Crystal; Space group; Case; Theory; Remark; Result
α-alumina; R-3c, No. 167; Ge_Al–C_Al, charge -1, spin 1/2, about C3 symmetry, nucleus: O with 4 Al at 1.84 to 1.98 Å, 4.13 Å from the atom with the most spin, mean of 3 alike; r2SCAN on HSE06 geometries; "this charge is never the stable one; in a test radical the isotropic part was over 25% off the all-electron value"; "isotropic ¹⁷O hyperfine coupling a -4.61 MHz; axial ¹⁷O hyperfine coupling b (A∥ = a + 2b) -0.72 MHz"
low quartz (silica); -; Li_i–Mg_Si, charge +1, spin 1, about C2 symmetry, nucleus: O with 2 Si at 1.60 to 1.63 Å, 2.5 Å from the atom with the most spin, mean of 2 alike; hybrid DFT (HSE06); the ground state is unsure; "isotropic ¹⁷O hyperfine coupling a -5.08 MHz; axial ¹⁷O hyperfine coupling b (A∥ = a + 2b) -5.95 MHz; quadrupole coupling eQVzz/h of ¹⁷O -4.73 MHz; field-gradient asymmetry η 0.21; net spin on the atom (in its Voronoi cell) 0.062 electrons; net s spin on the atom (in its PAW sphere) 0.002 electrons"
monoclinic zirconia; P21/c, No. 14; Nb_Zr–N_O, charge -1, spin 1/2, on the O site with 4 Zr at a mean 2.21 Å, about C1 symmetry, nucleus: O with 3 Zr at 2.13 to 2.25 Å and 1 Nb at 2.28 Å, 2.28 Å from the atom with the most spin; hybrid DFT (HSE06); -; "isotropic ¹⁷O hyperfine coupling a -1.22 MHz; axial ¹⁷O hyperfine coupling b (A∥ = a + 2b) -2.84 MHz; quadrupole coupling eQVzz/h of ¹⁷O 0.54 MHz; field-gradient asymmetry η 0.39; net spin on the atom (in its Voronoi cell) 0.023 electrons; net p spin on the atom (in its PAW sphere) 0.005 electrons"
monoclinic HfO2; P21/c; Rh on Hf's site, charge 0, spin 1/2, about C1 symmetry, nucleus: O with 3 Hf at 2.15 to 2.30 Å and 1 Rh at 2.17 Å, 2.17 Å from the atom with the most spin; PBEsol on HSE06 geometries; -; "isotropic ¹⁷O hyperfine coupling a -5.70 MHz; axial ¹⁷O hyperfine coupling b (A∥ = a + 2b) -2.20 MHz; quadrupole coupling eQVzz/h of ¹⁷O -3.64 MHz; net spin on the atom (in its Voronoi cell) 0.011 electrons"
ordered Hf0.5Zr0.5O2; Pc, No. 7; Y_Hf–Mg_Hf, polar orthorhombic phase, Hf and Zr in alternate (001) planes, charge 0, spin 1/2, about C1 symmetry, nucleus: O with 2 Zr at 2.09 to 2.10 Å, 1 O at 2.17 Å and 1 Hf at 2.63 Å, with the most spin; r2SCAN on HSE06 geometries; "a lower, rearranged state exists; in a test radical the isotropic part was over 25% off the all-electron value"; "isotropic ¹⁷O hyperfine coupling a -77.7 MHz; axial ¹⁷O hyperfine coupling b (A∥ = a + 2b) -90.8 MHz"
beta-gallium oxide; C2/m, No. 12; Sn_Ga–N_O, charge +1, spin 1/2, on the Ga site with 6 O at a mean 2.00 Å and the O site with 3 Ga at a mean 1.87 Å, about Cs symmetry, nucleus: O with 3 Ga at 1.82 to 1.95 Å, 2.93 Å from the atom with the most spin, mean of 2 alike; PBEsol on HSE06 geometries; -; "isotropic ¹⁷O hyperfine coupling a -0.03 MHz; axial ¹⁷O hyperfine coupling b (A∥ = a + 2b) -2.95 MHz; quadrupole coupling eQVzz/h of ¹⁷O 5.16 MHz; net spin on the atom (in its Voronoi cell) 0.016 electrons"
rutile GeO2; P42/mnm; N on O's site next to N on O's site, charge 0, spin 1, about C2h symmetry, nucleus: O with 3 Ge at 1.88 to 1.90 Å, 2.47 Å from the atom with the most spin, mean of 2 alike; PBEsol on HSE06 geometries; -; "isotropic ¹⁷O hyperfine coupling a 2.40 MHz; axial ¹⁷O hyperfine coupling b (A∥ = a + 2b) -1.21 MHz; quadrupole coupling eQVzz/h of ¹⁷O 7.21 MHz; net spin on the atom (in its Voronoi cell) 0.009 electrons"
InGaZnO4 (IGZO); P2/m, No. 10; W_In, Ga and Zn ordered in rows, charge +1, spin 1, on the In site with 6 O at a mean 2.19 Å, about C2h symmetry, nucleus: O with 1 Ga at 1.99 Å, 1 W at 2.12 Å and 2 In at 2.24 Å, 2.12 Å from the atom with the most spin, mean of 2 alike; PBEsol on HSE06 geometries; sensitive to the k-mesh; "isotropic ¹⁷O hyperfine coupling a -4.83 MHz; axial ¹⁷O hyperfine coupling b (A∥ = a + 2b) 1.37 MHz; quadrupole coupling eQVzz/h of ¹⁷O 1.59 MHz; net spin on the atom (in its Voronoi cell) 0.059 electrons"
HfSiO4; I41/amd; vanadium (V, which isn't a vacancy) on Hf's site, charge -2, spin 3/2, about C2v symmetry, nucleus: O with 1 Si at 1.60 Å, 1 V at 2.12 Å and 1 Hf at 2.16 Å, 2.12 Å from the atom with the most spin, mean of 2 alike; DD-PBE0 on HSE06 geometries; -; "isotropic ¹⁷O hyperfine coupling a 4.07 MHz; axial ¹⁷O hyperfine coupling b (A∥ = a + 2b) 0.19 MHz; net spin on the atom (in its Voronoi cell) 0.031 electrons"
cubic yttrium oxide; Ia-3, No. 206; Co_Y, charge +2, spin 3, on the Y site with 6 O at a mean 2.28 Å, about C1 symmetry, nucleus: O with 1 Co at 1.85 Å and 3 Y at 2.47 to 2.59 Å, 1.85 Å from the atom with the most spin; PBEsol on HSE06 geometries; a lower, rearranged state exists; "isotropic ¹⁷O hyperfine coupling a -9.46 MHz; axial ¹⁷O hyperfine coupling b (A∥ = a + 2b) -1.18 MHz; quadrupole coupling eQVzz/h of ¹⁷O -2.28 MHz; net spin on the atom (in its Voronoi cell) 0.472 electrons"
rutile titanium dioxide; -; Mo_Ti, charge +1, spin 1/2, about Cs symmetry, nucleus: O with 1 Mo at 1.96 Å and 2 Ti at 1.97 to 2.01 Å, 1.96 Å from the atom with the most spin, mean of 2 alike; r2SCAN on HSE06 geometries; "its structure isn't quite that of the measured centre; in a test radical the isotropic part was over 25% off the all-electron value"; "isotropic ¹⁷O hyperfine coupling a -2.18 MHz; axial ¹⁷O hyperfine coupling b (A∥ = a + 2b) -6.61 MHz"
cassiterite (tin dioxide); -; Ru_Sn, charge 0, spin 1, about D2h symmetry, nucleus: O with 1 Ru at 1.99 Å and 2 Sn at 2.10 Å, 1.99 Å from the atom with the most spin, mean of 2 alike; DD-PBE0 on HSE06 geometries; -; "isotropic ¹⁷O hyperfine coupling a -0.79 MHz; axial ¹⁷O hyperfine coupling b (A∥ = a + 2b) -4.86 MHz; quadrupole coupling eQVzz/h of ¹⁷O 6.45 MHz; net spin on the atom (in its Voronoi cell) 0.088 electrons"
sinoite (disilicon dinitride oxide); -; P_Si–F_O, charge +1, spin 1/2, about C1 symmetry, nucleus: O with 2 Si at 1.61 to 1.63 Å, 4.11 Å from the atom with the most spin; PBEsol on HSE06 geometries; -; "isotropic ¹⁷O hyperfine coupling a -4.17 MHz; axial ¹⁷O hyperfine coupling b (A∥ = a + 2b) -1.21 MHz; quadrupole coupling eQVzz/h of ¹⁷O -5.22 MHz; net spin on the atom (in its Voronoi cell) 0.008 electrons"
hexagonal lanthanum oxide; P-3m1, No. 164; Cu_La, charge +2, spin 1, about C1 symmetry, nucleus: O with 3 La at 2.28 to 2.36 Å, 3.23 Å from the atom with the most spin; r2SCAN on HSE06 geometries; "a lower, rearranged state exists; in a test radical the isotropic part was over 25% off the all-electron value"; "isotropic ¹⁷O hyperfine coupling a -6.59 MHz; axial ¹⁷O hyperfine coupling b (A∥ = a + 2b) -5.98 MHz"
MgO; Fm-3m; Co on Mg's site, charge -1, spin 1, about Oh symmetry, nucleus: O with 5 Mg at 2.01 to 2.08 Å and 1 Co at 2.21 Å, 2.21 Å from the atom with the most spin, mean of 6 alike; hybrid DFT (HSE06); -; "isotropic ¹⁷O hyperfine coupling a -15.1 MHz; axial ¹⁷O hyperfine coupling b (A∥ = a + 2b) -2.55 MHz; quadrupole coupling eQVzz/h of ¹⁷O -0.51 MHz; field-gradient asymmetry η 0.00; net spin on the atom (in its Voronoi cell) 0.017 electrons; net s spin on the atom (in its PAW sphere) 0.003 electrons"
wurtzite ZnO; P63mc; Pd on Zn's site, charge 0, spin 1, about Cs symmetry, nucleus: O with 4 Zn at 1.97 to 1.99 Å, 5.11 Å from the atom with the most spin, mean of 3 alike; PBEsol on HSE06 geometries; -; "isotropic ¹⁷O hyperfine coupling a -1.90 MHz; axial ¹⁷O hyperfine coupling b (A∥ = a + 2b) -0.59 MHz; quadrupole coupling eQVzz/h of ¹⁷O 0.14 MHz; net spin on the atom (in its Voronoi cell) 0.007 electrons"